Formula & Case & Method & Remark & Bader charge of the attacked Te [e] & Bader charge of the leaving O [e] \\
\hline
amorphous TeO2 & reaction Te-O + HF → Te-F + H-O of one molecule with one Te-O bond, at one 1.99 Å bond picked as typical, with the attacked Te bonded to 4 O, and the leaving O to 2 Te at an angle of 126° to the bond, before the molecule comes & r2SCAN+rVV10 & a learned potential made the glass & 2.36 & -1.16 \\